Calculated properties

| formula | system | functional | remark | result |
|---|---|---|---|---|
| AlH(CH₃)₂* → Al(CH₃)₂* + H* on Al/Sc-terminated Al₃Sc(111) with 4.3 preadsorbed N(CH₃)₂ per nm² | 1.16 nm² cell | optB88-vdW//rev-vdW-DF2 | the same calculation in rev-vdW-DF2 missed its lab check on clean surfaces' barriers; any barrier to entering the layer is left out | transition-state energy referenced to the vapour-phase reactant -1.39 eV |
| reaction Co(acac)3* → Co(acac)2* + acac* on Co/Si-terminated CoSi(100) precovered with 2.6 CH3 per nm² | 1.56 nm² cell, acac: acetylacetonate | RPBE//rev-vdW-DF2 | the surface itself rearranges; any barrier to entering the layer is left out; DFT didn't follow the whole path; an earlier saddle may be higher | transition-state energy referenced to the vapour-phase reactant 2.72 eV |
| reaction AlH3(N(CH3)3)* → AlH3* + N(CH3)3* on Al/Ir-terminated IrAl(110) precovered with 3.9 Al per nm² | 1.02 nm² cell | optB88-vdW//rev-vdW-DF2 | the same calculation in rev-vdW-DF2 missed its lab check on clean surfaces' barriers; the barrier may be far too high, as the path may not begin at the reactant's lowest pose; only an estimate, as no saddle converged | transition-state energy referenced to the vapour-phase reactant -1.14 eV; ΔE_TS relative to the clean surface (gas-phase reference for both) 1.47 eV |
| HCHO* → CH₂* + O* step on Mo(110) with a PhCH3 precoverage of 1.1 nm⁻² | 1.75 nm² cell | optB88-vdW//rev-vdW-DF2 | the same calculation in rev-vdW-DF2 missed its lab check on clean surfaces' barriers; any barrier to entering the layer is left out | transition-state energy referenced to the vapour-phase reactant -1.97 eV |
| reaction Ni(iPr-amd)2* → Ni(iPr-amd)* + iPr-amd* on Al/Ni-terminated NiAl(110) precovered with 3.0 C2H5 per nm² | 1.64 nm² cell, iPr-amd: N,N'-diisopropylacetamidinate | optB88-vdW//rev-vdW-DF2 | the same calculation in rev-vdW-DF2 missed its lab check on clean surfaces' barriers; the surface itself rearranges; any barrier to entering the layer is left out; DFT didn't follow the whole path | transition-state energy referenced to the vapour-phase reactant -1.58 eV |
| reaction Cu(acac)2* → Cu(acac)* + acac* on Al-terminated θ-CuAl2(001) precovered with 1.1 acac per nm² | 1.83 nm² cell, acac: acetylacetonate | optB88-vdW//rev-vdW-DF2 | the same calculation in rev-vdW-DF2 missed its lab check on clean surfaces' barriers; the saddle has no imaginary mode on a rigid slab | transition-state energy referenced to the vapour-phase reactant -5.16 eV |
| conversion of surface-bound Ir(N,N′-dimethylacetamidinato)(CO)₂ into Ir(CH₃NC(CH₃)NCH₂)(CO)₂* and an adsorbed H atom on a (111) iridium surface with 15.5 coadsorbed Zn atoms per nm² | 1.61 nm² cell, Me-amd: N,N'-dimethylacetamidinate | RPBE//rev-vdW-DF2 | - | transition-state energy referenced to the vapour-phase reactant 2.54 eV; ΔE_TS relative to the clean surface (gas-phase reference for both) 2.72 eV |
| HCHO* → HCO* + H* on Ru(0001) already carrying 2.0 × 10¹⁴ CH₂CHCHCH₂/cm² | 1.02 nm² cell | RPBE//rev-vdW-DF2 | any barrier to entering the layer is left out | transition-state energy referenced to the vapour-phase reactant -0.32 eV |
| reaction CO₂* → CO* + O* on Al/Co-terminated CoAl(110) precovered with 6.6 CO per nm² | 0.91 nm² cell | r2SCAN+rVV10//rev-vdW-DF2 | the same calculation in rev-vdW-DF2 missed its lab check on clean surfaces' barriers; the layer rearranges into a higher form than its reference, and a lower one may exist; any barrier to entering the layer is left out; the slab's lower magnetic state isn't used | transition-state energy referenced to the vapour-phase reactant -0.65 eV |
| Rh(CH₂CHCH₂)₃* → Rh(CH₂CHCH₂)₂* + CH₂CHCH₂* on Rh(100) | - | r2SCAN+rVV10//rev-vdW-DF2 | the same calculation in rev-vdW-DF2 missed its lab check; the path may not begin at the reactant's pose; it probably has a faster way to split; the saddle is mainly another motion than the bond's breaking; the top lies below the separated reactants or products | transition-state energy referenced to the vapour-phase reactant -5.08 eV |
| reaction Co(acac)3* → Co(CH3C(O)CHC(CH2)O)(acac)2* + H* on Si-terminated CoSi2(111) precovered with 2.0 acac per nm² | 1.49 nm² cell, acac: acetylacetonate | RPBE//rev-vdW-DF2 | - | transition-state energy referenced to the vapour-phase reactant 2.56 eV |
| reaction Ni(iPr-dad)2* → Ni(CH3CH(CH3)NCHCHNC(CH3)CH3)(iPr-dad)* + H* on Ni/Si-terminated NiSi(111) precovered with 3.9 Cl per nm² | 1.54 nm² cell, iPr-dad: 1,4-diisopropyl-1,4-diazabutadiene | r2SCAN+rVV10//rev-vdW-DF2 | the same calculation in rev-vdW-DF2 missed its lab check on clean surfaces' barriers; the layer rearranges into a higher form than its reference, and a lower one may exist; the search may have missed a lower arrangement of the layer; any barrier to entering the layer is left out | transition-state energy referenced to the vapour-phase reactant -1.22 eV |
| reaction Si₃H₈* → SiH₃SiH₂* + SiH₃* on Si-terminated tetragonal MoSi₂(112) precovered with 6.5 Br per nm² | 1.24 nm² cell | rev-vdW-DF2 | this method missed its lab check on clean surfaces' barriers; the layer has a lower arrangement that the search missed; the barrier may be too high, as the path starts above the reactants' lowest state; the surface itself rearranges; the layer rearranges into a higher form than its reference, and a lower one may exist | transition-state energy referenced to the vapour-phase reactant 1.35 eV; ΔE_TS relative to the clean surface (gas-phase reference for both) 1.36 eV |
| N,N'-dimethylacetamidinate detachment from adsorbed Al(Me-amd)I2 on aluminum-terminated Ni₂Al₃(10-11), leaving AlI₂* and Me-amd* | Me-amd: N,N'-dimethylacetamidinate | r2SCAN+rVV10//rev-vdW-DF2 | the same calculation in rev-vdW-DF2 missed its lab check; only an estimate, as no saddle converged | transition-state energy referenced to the vapour-phase reactant -1.30 eV |
| the reaction AlH2(hfac)* → AlH2* + hfac* on Cu(111) | hfac: hexafluoroacetylacetonate | optB88-vdW//rev-vdW-DF2 | the same calculation in rev-vdW-DF2 missed its lab check; DFT didn't follow the whole path; the top lies below the separated reactants or products | transition-state energy referenced to the vapour-phase reactant 0.29 eV |
| reaction CO* → C* + O* on Si-terminated TaSi₂(10-12) precovered with 15.7 Si per nm² | 1.53 nm² cell | rev-vdW-DF2 | this method missed its lab check on clean surfaces' barriers; the layer has a lower arrangement that the search missed; the saddle has no imaginary mode on a rigid slab; the surface itself rearranges; the layer is metastable | transition-state energy referenced to the vapour-phase reactant -0.32 eV; ΔE_TS relative to the clean surface (gas-phase reference for both) 0.08 eV |